Simulation summary

We ran GGA-PBE on the (11-20) surface of SrCeO3 (P3m1) (7.7 Å film) and found that its mean NN distance is 2.208 angstrom, its distance between the top and bottom atomic planes of the slab is 6.092 angstrom and its minimum interatomic distance is 2.067 angstrom.
When a (112̄0)-oriented L11 NiCu surface (5.0 Å film) is calculated with GGA-PBE, the mean NN distance is 2.432 angstrom, the distance between the top and bottom atomic planes of the slab is 3.724 angstrom and the minimum interatomic distance is 2.410 angstrom.